Formula  Symmetry  Case  Method  Remark  Result
a-GaZnO (Ga:Zn = 5:1)  -  O atom (bonded to 3 Ga; 3.30 Å from the defect) at an O vacancy (charge +2; the missing O was bonded to 3 Ga; nearest metals Ga at 2.2 Å, Ga at 2.4 Å, Ga at 2.5 Å, Ga at 2.5 Å and Ga at 2.8 Å)  LAK on r2SCAN geometries  such values missed their lab check; a learned potential made the glass; includes a lasting rearrangement of the glass  quadrupole coupling C_Q of ¹⁷O 6.08 MHz
pristine Au(111)  -  ordered monolayer of the amine C8H19N (R-NH2 → RNH2*, R = octyl), molecules packed at 3.92 per nm², 2 to a cell  r2SCAN+rVV10 on rev-vdW-DF2 geometries  not checked against measurements; without the herringbone reconstruction; not every molecule is bonded to the surface  reaction energy per molecule (from the uncoated surface and the gas, negative if favourable) -1.29 eV
otherwise H-covered AlN(0001)  -  reaction H2O(g) + C2H5* → OH* + C2H6(g) (exchange with a surface group; the molecule's H atom bonds to the surface group's C atom, and the rest of the molecule stays on the surface) at a surface Al atom, H on three top atoms in four, a neighbouring Al bears H, 1.00 nm² cell  transition-state theory on rev-vdW-DF2//r2SCAN+rVV10  not checked against measurements; the surface rearranged as it relaxed  log10 of the rate constant of crossing the barrier in s⁻¹ (from the adsorbed state, 1100 °C) 9.9; log10 of the rate constant of crossing the barrier in s⁻¹ (from the adsorbed state, 1350 °C) 10.4; log10 of the rate constant of crossing the barrier in s⁻¹ (from the adsorbed state, 1600 °C) 10.8
4H-carborundum  P63mc  C_{i}–Sc_{Si} pair, quasi-cubic (k) Si site, total magnetic moment 1 μB for q = 0 and 0 μB for q = -1, metastable configuration for q = -1  HSE06  -  transition level above valence band (0/-1) 2.04 eV; transition level below conduction band (0/-1) 1.10 eV
tetragonal strontium titanium trioxide  -  Os_{Ti}, charge -1, spin 1/2, about C4h symmetry, nucleus: Os with 6 O at 1.99 to 2.02 Å, part of the defect and with the most spin  HSE06  some of the distortion may be the host's own  net spin on the atom (in its Voronoi cell) 0.769 electrons; net s spin on the atom (in its PAW sphere) 0.036 electrons; net p spin on the atom (in its PAW sphere) 0.006 electrons; net d spin on the atom (in its PAW sphere) 0.775 electrons; net f spin on the atom (in its PAW sphere) -0.005 electrons
Ge(100)-(2×1), with one H on each dimer atom  -  etch step (*Ge)2(*GeH)GeI + HI(g) → (*Ge)2GeI2 + *GeH2 (HI breaking the Ge-Ge dimer bond), 1.28 nm² cell  r2SCAN+rVV10  -  zero-point correction to the adsorption energy before reaction 0.02 eV; zero-point correction to the reaction energy (from the separated reactants to the product) 0.08 eV
indium monoarsenide (InAs)  F-43m  biaxial tension, ε_xx = ε_yy, σ_zz = 0, z ⊥ (100)  r²SCAN  not checked against measurements  ideal biaxial strength (first peak of the true stress) 8.58 GPa; engineering biaxial strain at the peak stress 20 %; ratio of the ideal strength to the biaxial modulus 0.109
H interstitial in an amorphous Ga-Sn mixed oxide (Ga:Sn = 1:1 by moles of metal)  -  mean across sites  HSE06 (relaxed in HSE06)  a learned potential made the glass; not checked against measurements; some of its traps are shallow in r2SCAN, and may ionise in a larger cell  energy as a hydroxyl beside two trapped electrons less that as a hydride (charge -1) -1.16 eV
monoclinic HfO2  P21/c  Ca on Hf's site next to F on O's site, charge 0, spin 1/2, on the O site with 3 Hf at a mean 2.08 Å, about C1 symmetry, nucleus: Hf with 7 O at 2.04 to 2.26 Å, 4.01 Å from the atom with the most spin  HSE06  this charge is never the stable one; the isotropic part lacks core polarization  principal ¹⁷⁷Hf hyperfine value (smallest in size) 5.03 MHz; principal ¹⁷⁷Hf hyperfine value (middle in size) 5.12 MHz; principal ¹⁷⁷Hf hyperfine value (largest in size) 15.2 MHz
gaseous SiMe3(SMe)  -  name: (methanethiolato)trimethylsilane  G0W0@ωB97X-D3(BJ)//ωB97X-D3(BJ)  -  binding energy of occupied level 1 (counted from the highest, with levels of like energy grouped) 8.9 eV; binding energy of occupied level 2 (counted from the highest, with levels of like energy grouped) 10.4 eV; binding energy of occupied level 3 (counted from the highest, with levels of like energy grouped) 11.2 eV; binding energy of occupied level 4 (counted from the highest, with levels of like energy grouped) 12.5 eV; binding energy of occupied level 5 (counted from the highest, with levels of like energy grouped) 13.8 eV; binding energy of occupied level 6 (counted from the highest, with levels of like energy grouped) 14.0 eV
N2H4 adsorbed on Ir(111) precovered with 1.9 (Cp) per nm²  -  1.61 nm² cell  rev-vdW-DF2  this method missed its lab check on clean surfaces; the layer has a lower arrangement that the search missed  adsorption energy (negative if bound) -1.40 eV
a-InZnO (In:Zn = 5:1)  -  O atom (bonded to 4 In at 2.13 to 2.41 Å), non-defective cell, melt-quench realization 4  HSE06 on r2SCAN geometries  such values missed their lab check; a learned potential made the glass  quadrupole coupling C_Q of ¹⁷O -3.53 MHz
a-InGaO (In:Ga = 1:1)  -  O atom (neighbours Ga at 1.82 Å (which has 4 O), Ga at 2.05 Å (5 O), In at 2.19 Å (5 O); 2.48 Å from the defect) at an O vacancy with one H 3.3 Å away (charge -1; as H on metal; the missing O was bonded to 1 In and 2 Ga; the metals nearest to the vacant site are In at 1.5 Å, Ga at 1.7 Å, Ga at 2.7 Å, Ga at 3.5 Å and In at 3.7 Å)  r²SCAN  not checked against measurements; a learned potential made the glass; metals trap two of the electrons, and in HSE06 such forms are almost never as stable as charge +1; without the cell's charged background, about 0.2 eV higher per unit of positive charge; with the core hole its sign may differ  initial-state O 1s binding-energy shift (relative to its element's mean in the defect-free film) -0.51 eV; initial-state O 1s binding-energy shift (relative to the same atom without the defect) -0.78 eV
IGZO (ZnInGaO4)  R3m  Er_{Ga}, ordered model, charge q = 0  HSE06 (partly with r2SCAN force constants) + T-matrix  not checked against measurements; the real, disordered material conducts heat much less well  lowest resonant phonon-scattering frequency (sharp or broad, from the scattering phase shifts) 3.6 THz
ZrF3* → ZrF2* + F* on Si-terminated ZrSi2(021) (c < a < b)  -  -  r2SCAN+rVV10//rev-vdW-DF2  the same calculation in rev-vdW-DF2 missed its lab check  activation barrier from the adsorbed reactant 1.03 eV
Si3N4 on the polar faces of Al0.25Ga0.75N  -  N atom (bonded to 1 N at 1.64 Å, 2 Si at 1.77 to 1.82 Å and 1 Ga at 2.06 Å; 2.7 Å from the defect's centre; 1.4 Å into the amorphous Si3N4 from the interface at the metal face (0001) of Al0.25Ga0.75N) at an N dangling bond (backed by two Si and one Ga) (charge +1; 1.3 Å into the amorphous Si3N4 from the interface at the metal face (0001) of Al0.25Ga0.75N) in a stack  HSE06 ΔSCF  atoms' shifts narrowly missed their lab check; one small model of the interface; includes a wider rearrangement of the stack  core-level N 1s binding-energy shift (relative to the same atom without the defect) 2.49 eV
otherwise H-covered Si(001)-2×1, with its top layer of Ge  -  band of the symmetric Ge-Si stretch of SiH2 bonded to two Ge (one mode per cell) at the reacting site before the step SiH2* → Si* + H2(g) (bridging the two atoms of one dimer (Ge and Ge)), 2.4 nm² cell  r2SCAN+rVV10  -  mean length of the stretching bonds 2.337 Å; Cartesian force constant between the bond's two atoms (along the bond) 9.4 eV/Å²
amorphous indium gallium zinc oxide with an atomic ratio of In:Ga:Zn = 1:4:1  -  Ga atom (bonded to 4 O; 3.79 Å from the defect) at an O vacancy holding two H (charge +2; as one H on metal and a hydroxyl; the missing O was bonded to 2 Ga and 1 Zn; nearest metals Ga at 1.9 Å, Ga at 2.2 Å, Zn at 2.6 Å, Ga at 3.0 Å and Ga at 3.6 Å)  LAK on r2SCAN geometries  such values missed their lab check; a learned potential made the glass  quadrupole coupling C_Q of ⁷¹Ga -19.5 MHz
niobium diboride (NbB2)  P6/mmm  Sb_{Nb}  r²SCAN  -  Bader charge of Sb 1.11 e; magnetic moment of Sb 0 μB; relaxation volume 7.8 Å³; shortest Sb-B distance 2.49 Å; shortest Sb-Nb distance 3.13 Å
pristine Mo(110)  -  C atom (bonded to H and 2 C, and to 2 Mo of the surface; one of 2 alike) of intact adsorbed RuCp2, surface coverage 0.89 nm⁻²  r2SCAN+rVV10  partly dissociated, with a bond stretched by over 18%  bond length C-H 1.09 Å; shortest bond length C-C 1.52 Å; longest bond length C-C 1.55 Å; shortest bond length C-Mo (to the surface) 2.28 Å; longest bond length C-Mo (to the surface) 2.36 Å; height above the adsorbate-free surface's top heavy atom 2.0 Å
aqueous conversion of [Ca(C2H5O7P2)(H2O)6]⁻ (distorted capped trigonal prismatic, singlet, ligand bound by 1 phosphoryl O, protonated at alcohol O and phosphoryl O) to [Ca(C2H5O7P2)(H2O)5]⁻ (pentagonal bipyramidal, singlet, ligand bound by 2 phosphoryl O, protonated at alcohol O and phosphoryl O)  -  balanced by liquid water; ligand, in any protonation state: 1-hydroxyethane-1,1-diphosphonate  ωB97M-V/SMD//B3LYP-D4 with no outer waters  not checked against measurements  standard Gibbs energy change at 25 °C -4.5 kJ/mol
ordered Hf0.5Zr0.5O2  Pc  Y_{Hf}–F_{O} pair, polar orthorhombic phase, Hf and Zr in alternate (001) planes, charge -1, spin 1/2, on the O site with 1 Hf and 2 Zr at a mean 2.11 Å, about C1 symmetry, nucleus: Hf with 7 O at 2.06 to 2.23 Å, 3.39 Å from the atom with the most spin  HSE06  hardly checked against measurements for such a metal; this charge is never the stable one; the isotropic part lacks core polarization  principal ¹⁷⁷Hf hyperfine value (smallest in size) 26.1 MHz; principal ¹⁷⁷Hf hyperfine value (middle in size) 28.2 MHz; principal ¹⁷⁷Hf hyperfine value (largest in size) 28.9 MHz
cubic Y2O3  Ia-3  Al on Y's site next to interstitial H, charge 0, spin 1/2, on the Y site with 6 O at a mean 2.28 Å, about C1 symmetry, nucleus: O with 4 Y at 2.25 to 2.29 Å, 2.59 Å from the atom with the most spin  r2SCAN on HSE06 geometries  this charge is never the stable one; in a test radical the isotropic part was over 25% off the all-electron value  isotropic ¹⁷O hyperfine coupling a -13.9 MHz; axial ¹⁷O hyperfine coupling b (A∥ = a + 2b) -7.01 MHz
amorphous indium gallium zinc oxide with an atomic ratio of In:Ga:Zn = 1:2:1  -  In atom (bonded to 5 O; 3.82 Å from the defect) at interstitial H (charge -1; as H on metal; nearest metals Ga at 1.6 Å, In at 2.1 Å, Zn at 2.9 Å, Zn at 3.4 Å and Zn at 3.4 Å)  r²SCAN  not checked against measurements; a learned potential made the glass; usually not the lowest form at this charge; includes a lasting rearrangement of the glass; without the cell's charged background, about 0.2 eV higher per unit of positive charge; with the core hole its sign may differ  initial-state In 1s binding-energy shift (relative to its element's mean in the defect-free film) 0.39 eV; initial-state In 1s binding-energy shift (relative to the same atom without the defect) -0.20 eV